Formula & Symmetry & Method & Remark & Excess enthalpy over a mechanical mixture of Pnma Co$_2$Ge and Pnma Pt$_2$Ge [meV per atom] \\
\hline
Co$_5$Pt$_3$Ge$_4$ & Pm, No. 6 & PET-OMat-S (machine-learned potential) & doubtful: the cell and its end members may not have kept one structure & 49.64 \\